compound	symmetry	method	remark	result
CuMoC2O4NH5	#2	DFT-r2SCAN	-	electron density of states mass 11 m_e; effective density of conduction states at 300 K 9.6e+20 per cm³; distance to the next conduction band of its spin 0.00 eV; hole mass 17 m_e; hole density of states mass 11 m_e; effective density of valence states at 300 K 8.9e+20 per cm³
C18H32O22Y2	P-1	r2SCAN+rVV10	-	field gradient Vzz (Y) 5.38 ×10²¹ V/m²; field gradient's asymmetry (Y) 0.55
Rb2CmCl5	#62	r2SCAN+rVV10	-	mean Bader basin volume (Rb) 26.3 Å³; mean Bader basin volume (Cm) 19.1 Å³; mean Bader basin volume (Cl) 31.7 Å³
Zr2TaAl	Pmmm	DFT-r2SCAN	-	permittivity at 633 nm (ε1) 2.2; permittivity at 633 nm (ε2) 25
Br1 Ce1 Cu6 O8	#225	DFT-r2SCAN	-	interband ε2 (0.5 eV) 7.1; interband ε2 (0.75 eV) 3.4; interband ε2 (1 eV) 3.5; interband ε2 (1.25 eV) 4.5; interband ε2 (1.5 eV) 5.7; interband ε2 (2 eV) 5.7
C16H14ClNO	#4	r2SCAN+rVV10	-	mean Bader basin volume (C) 10.0 Å³; mean Bader basin volume (H) 6.4 Å³; mean Bader basin volume (O) 13.2 Å³; mean Bader basin volume (N) 11.2 Å³; mean Bader basin volume (Cl) 29.4 Å³
Co1 Cs2 S4 V1	#70	r2SCAN+rVV10	-	mean electron mass 20.00 electron masses
MgCdMnF6	P-31c	r2SCAN+U	-	theoretical band gap 3.21 eV
CoMnCr4S8	F-43m	DFT-HSE06	-	theoretical least direct gap 2.31 eV
HfTiMoRh	F-43m	DFT-r2SCAN	-	electrons per atom (filled shells, Rh 4d) 8.2; band centre from the Fermi level (filled shells, Rh 4d) -2.99 eV
Cu1 Nd3 Se7 Sn1	#173	DFT-HSE06	4f levels left out	theoretical band gap 2.15 eV
Fe1 Ni2 Te6	#12	r2SCAN+rVV10	-	theoretical band gap with spin-orbit coupling 0.00 eV